DFT results

compound, space group, system, theory, remark, result
monoclinic KNa₂PO₃S, #8, "neutral oxygen vacancy (VO) (site 2 of 2), 32-atom simulation cell", PBEsol, -, theoretical widest gap in the density of states around EF 3.081 eV; theoretical highest occupied to lowest unoccupied eigenvalue gap 3.081 eV
monoclinic ordered TiTa₀.₂₅Nb₀.₇₅C₂, #12, "neutral niobium on the titanium site (NbTi) (site 2 of 2), 48-atom simulation cell", HSE06, -, DOS within ~0.4 eV of EF 0.255 states/eV per atom
orthorhombic AuHS, #39, "two-dimensional (2D) nanosheet, 1 layer thick", r2SCAN+D3(BJ), -, conduction band minimum below the vacuum level 2.78 eV
(010)-oriented orthorhombic Rh₃GeBi₂ surface, #36, 10.1 Å thick film, optB88-vdW, -, theoretical bandgap 0.00 eV
hexagonal ScZrS₃, #188, -, SCAN, -, DOS within ~0.4 eV of EF 0.255 states/eV per atom
monoclinic Ga₅AlN₃Sb₃, #8, -, LAK, -, theoretical widest gap in the density of states around EF 0.342 eV; theoretical highest occupied to lowest unoccupied eigenvalue gap 0.342 eV
D019 WIr₃, #194, "palladium atom occupying a tungsten lattice site (PdW), 1/6 substitution", LDA, doubtful: it includes the strain energy of another functional's geometry, substitutional energy 1.98 eV
monoclinic BeHg₄Se₃TeS, #5, -, r2SCAN, -, ΔH_mix relative to BeHg₄Se₃Te₂ (Imm2) and BeHg₄Se₃S₂ (Imm2) -1.269 meV/atom
PtPdZn₄, -, "film, in (100) orientation,, roughly 8 angstroms thick, using the ordered phase's crystallographic axes, outermost zinc atoms replaced by cadmium", rVV10, -, DOS within ~0.2 eV of EF 0.361 states/eV per atom
(10-11)-oriented trigonal BaGa₂Ge₂ surface, #164, 6.7 Å thick film, SevenNet-l3i5 (machine-learned potential), -, specific surface energy 0.34 J m⁻²
Zr8Cu, I4/mmm, "(100) surface, 9.5 Å film", EAM (force field), -, specific surface energy 1.46 J m⁻²
orthorhombic Au₅Ag, #65, "copper atom occupying a silver lattice site (CuAg), 1/6 substitution", HSE06, doubtful, DOS within ~0.4 eV of EF 0.221 states/eV per atom
(111)-oriented cubic PuRh₃ surface, #221, 9.1 Å thick film, PET-OMat-S (machine-learned potential), -, specific surface energy 1.86 J m⁻²
tetragonal BiOCl, P4/nmm, "sheet, 1 layer", LDA, -, conduction band minimum below the vacuum level 5.02 eV
monoclinic Ba₆PdAg₅, #12, "neutral silver vacancy (VAg) (next to 4 Ag, 8 Ba and 2 Pd), 36-atom simulation cell", r2SCAN, -, average outward displacement of the defect's nearest neighbors 0.008 Å; largest host-atom relaxation distance 0.019 Å
tetragonal FeCoPd₂P₂, #115, -, r2SCAN, -, cell length a 3.610 Å; c 5.763 Å